Calculated properties

DFT (r2SCAN) run on ordered IrGa0.5Al0.5 [No. 123] finished: CIE 1976 lightness = 72, a* = 2, CIELAB b* = 3, CIELAB chroma = 4
DFT (r2SCAN) run on ThCoBN [No. 129] finished: CIE 1976 lightness = 70, a* = 4, CIELAB b* = 0.00, CIELAB chroma = 4
DFT (r2SCAN) run on Nb6AuIn [No. 200] finished: CIE 1976 lightness = 83, a* = 2, CIELAB b* = 3, CIELAB chroma = 3
DFT (r2SCAN) run on Ti2RuZn [No. 123] finished: CIE 1976 lightness = 80, a* = -5, CIELAB b* = 5, CIELAB chroma = 7
DFT (r2SCAN) run on ZrRhSn [No. 189] finished: CIE 1976 lightness = 78, a* = -1, CIELAB b* = 1, CIELAB chroma = 1
DFT (r2SCAN) run on ScTiO [No. 129] finished: CIE 1976 lightness = 70, a* = 7, CIELAB b* = 11, CIELAB chroma = 13
DFT (r2SCAN) run on MgRuRhGe [No. 216] finished: CIE 1976 lightness = 73, a* = -2, CIELAB b* = 0.00, CIELAB chroma = 2
r2SCAN+U+rVV10 run on Tl2MnBr4Cl [No. 123] finished: CIE 1976 lightness = 40, a* = -1, CIELAB b* = -5, CIELAB chroma = 6
DFT (r2SCAN) run on Ba2MgAu2 [No. 72] finished: CIE 1976 lightness = 83, a* = -2, CIELAB b* = 9, CIELAB chroma = 10
DFT (r2SCAN) run on InNb4S8 [No. 216] finished: CIE 1976 lightness = 65, a* = 1, CIELAB b* = -1, CIELAB chroma = 1
DFT (r2SCAN) run on PtAg3 [No. 187] finished: CIE 1976 lightness = 85, a* = 3, CIELAB b* = 13, CIELAB chroma = 13
DFT (r2SCAN) run on BaTaO3 [No. 221] finished: CIE 1976 lightness = 53, a* = 4, CIELAB b* = 49, CIELAB chroma = 49
DFT (r2SCAN) run on Ti8In4BN3 [No. 164] finished: CIE 1976 lightness = 77, a* = -1, CIELAB b* = 2, CIELAB chroma = 2
r2SCAN+rVV10 run on ordered BaPdSb0.5As0.5 [No. 187] finished: CIE 1976 lightness = 73, a* = -4, CIELAB b* = 9, CIELAB chroma = 10
DFT (r2SCAN) run on YTa2Fe2 [No. 139] finished: CIE 1976 lightness = 78, a* = -2, CIELAB b* = 0.00, CIELAB chroma = 2
DFT (r2SCAN) run on Y2Pt3CuGa4 [No. 115] finished: CIE 1976 lightness = 80, a* = 4, CIELAB b* = 13, CIELAB chroma = 13
DFT (r2SCAN) run on CaPd3Al5 [No. 63] finished: CIE 1976 lightness = 82, a* = 3, CIELAB b* = 20, CIELAB chroma = 20
DFT (r2SCAN) run on ordered Au3In0.75Al0.25 [No. 123] finished: CIE 1976 lightness = 86, a* = 1, CIELAB b* = 8, CIELAB chroma = 8
DFT (r2SCAN) run on LaNi2Cu10 [No. 69] finished: CIE 1976 lightness = 82, a* = -1, CIELAB b* = 4, CIELAB chroma = 4
DFT (r2SCAN) run on SrAgAu [No. 62] finished: CIE 1976 lightness = 82, a* = -3, CIELAB b* = -3, CIELAB chroma = 4
DFT (r2SCAN) run on Hf2TiNi2Pd2P4 [Pm] finished: CIE 1976 lightness = 76, a* = 1, CIELAB b* = 4, CIELAB chroma = 5
DFT (r2SCAN) run on Ta4ZnSi [No. 97] finished: CIE 1976 lightness = 77, a* = 1, CIELAB b* = -1, CIELAB chroma = 2
DFT (r2SCAN) run on Ag5Au4In [No. 12] finished: CIE 1976 lightness = 90, a* = 2, CIELAB b* = 11, CIELAB chroma = 12
DFT (r2SCAN) run on NbCuGa2 [P4/mmm] finished: CIE 1976 lightness = 73, a* = 0.00, CIELAB b* = -1, CIELAB chroma = 2